Simulation summary

clean Cu(111) surface, reaction Mn(EtCp)2 → Mn(EtCp)* + EtCp* (Mn(EtCp)2 = bis(ethylcyclopentadienyl)manganese), slab cell with a surface area of 0.88 nm²; r2SCAN+rVV10 (remark: crowded by its periodic images); Mn-C distance at the transition state (a bond that the reaction breaks, shortest of 5): 2.29 Å; Mn-C distance at the transition state (a bond that the reaction breaks, longest of 5): 2.81 Å; lower bound on the transition state's imaginary frequency: 36 cm-1; zero-point correction to the transition-state energy (relative to the separated reactants): -0.08 eV